| Crystal | Space group | Case | Functional | Remark | Result |
|---|---|---|---|---|---|
| clean monoclinic HfO$_{2}$(-111) slab | - | C atom (in C4H10N; bonded to 2 H, N and C; one of 2 alike) of the adsorbed product of the step SiH2(NEt2)2 → SiH2(NEt2)* + NEt2*, coverage 0.76 per nm² | HSE06 ΔSCF on r2SCAN+rVV10 geometries | its lab check passed, but had no case like this; the product may have lower forms | core-level C 1s binding energy (from the vacuum level of the adsorbate-free surface, calibrated to one measured line) 289.84 eV |
| amorphous SiBCN with 8% H and one added Sb atom | - | mean over cells' lowest sites | r2SCAN+rVV10 on r2SCAN geometries | not checked against measurements; the glass is a bond-switching model; the guest binds to a flaw of the glass in some cells; inside a band | transition level above valence band (+4/+3) -1.37 eV |
| elementary step BF$_{3}$* + * → BF$_{2}$* + F* on Pt(111) | - | - | optB88-vdW//rev-vdW-DF2 | the same calculation in rev-vdW-DF2 missed its lab check | activation barrier from the adsorbed reactant 1.44 eV; energy of the transition state relative to the gas-phase reactant 1.17 eV |
| CHC(CF3)O adsorbed on Rh(100) | - | - | r2SCAN+rVV10//rev-vdW-DF2 | the same calculation in rev-vdW-DF2 missed its lab check | formation energy (against CH4(g), H2O(g), HF(g) and H2(g)) 4.31 eV |
| amorphous SnO2 | - | reaction Sn-O + HCl → Sn-Cl + H-O of one molecule with one Sn-O bond, at one 2.05 Å bond picked as typical, with the attacked Sn bonded to 6 O, and the leaving O to 3 Sn at angles of 102° and 130° to the bond, before the molecule comes | r2SCAN+rVV10 | a learned potential made the glass | Bader charge of the attacked Sn 2.55 e; Bader charge of the leaving O -1.29 e |
| bare Pd(111) | - | Cl atom (bonded to 3 Pd of the surface) of reacted ClF3 (split into Cl (on Pd) and 3 × F (on Pd)), coverage 0.95 per nm² | r2SCAN ΔSCF on r2SCAN+rVV10 geometries | its lab check passed, but had no case like this; other products may be lower | core-level Cl 2p3/2 binding energy (from the Fermi level, calibrated to one measured line) 197.99 eV |
| α-cristobalite SiO$_{2}$(101) surface with 4.9 single silanol groups/nm² | - | reaction O-SiH(NMe2)(OH)* + H2O → O-SiH(OH)2* + HNMe2 (co-reactant's ligand exchange; following O-H* + SiH(NMe2)3 → O-SiH(NMe2)2* + HNMe2 and then O-SiH(NMe2)2* + H2O → O-SiH(NMe2)(OH)* + HNMe2; the grafted Si is bonded to one O of the surface), 1.63 nm² cell | HSE06-D3(BJ)//r2SCAN+rVV10 | r2SCAN+rVV10 missed its lab check on barriers; a higher saddle may lie on the way; the path ends above the lowest product, and the step's own rise may be far lower | overall barrier (largest rise from any state to a later one, desorption included) 0.92 eV |
| antiparallel bilayer of CdI2-type ZnCl2 on HfS2 in AbC CbA stacking | - | sites lettered from the bottom, anions in capitals, strained to a common lattice | HSE06-D3(BJ) on r2SCAN+rVV10 geometries | not checked against measurements | electrostatic potential step (vacuum above minus below) 63.1 mV |
| aqueous-phase scission of the silicon–oxygen bond in Si(OSiH$_{3}$)F$_{2}$-OSiH$_{3}$ (a molecular model for SiO$_{2}$) by the OH⁻ ion | - | 6 further explicit waters, etchant at 1 mol/L, associative path | PBE0-D3(BJ)/SMD//B3LYP-D4 | this method missed its lab check; the change with temperature is unreliable | log10 of the Eyring rate per bond in s⁻¹ (80 °C, 1 mol/L of etchant) 2.7 |
| F-43m 3C-SiC with O impurities filling 6.25% of the Si sites (N_O = 3.0×10²¹ cm⁻³) | - | periodic array of neutral dopants, at the undoped r2SCAN lattice, site symmetry mm2, no spin-orbit coupling | HSE06 on r2SCAN geometries | not checked against measurements | shift on doping of the lowest level into which the conduction band edge splits (minority spin) 0.370 eV; spectral weight of the lowest level into which the conduction band edge splits (minority spin) 30 %; shift on doping of the second-lowest level into which the conduction band edge splits (minority spin) 0.430 eV; spectral weight of the second-lowest level into which the conduction band edge splits (minority spin) 55 % |
| F on O's site in amorphous In-Zn oxide (In:Zn = 1:5) | - | at an O site originally bonded to Zn at 1.93 Å, Zn at 1.99 Å, Zn at 2.04 Å, Zn at 2.07 Å | HSE06 (relaxed in HSE06) | a learned potential made the glass; not checked against measurements; one site in one model | reaction energy of filling the O vacancy (negative if favourable) (from ½F2, charge 0 when empty and +1 when filled, Fermi level at the conduction band minimum) -5.44 eV; reaction energy of filling the O vacancy (negative if favourable) (from ½F2, charge +2 when empty and +1 when filled, Fermi level at the conduction band minimum) -4.60 eV |
| cubic Si | Fd-3m | Si-site Mo impurity at the 90-degree Shockley partial dislocation, Burgers vector 1/6⟨112⟩, line along ⟨110⟩, glide plane (111), core structure: glide set, with the double-period reconstruction, one defect per 15.4 Å of line | HSE06 on r2SCAN geometries | the same calculation in r2SCAN missed its lab check | binding energy to the dislocation (positive if they attract, Fermi level 0.09 eV above the valence band) 0.68 eV; binding energy to the dislocation (positive if they attract, Fermi level 0.97 eV above the valence band) 1.21 eV |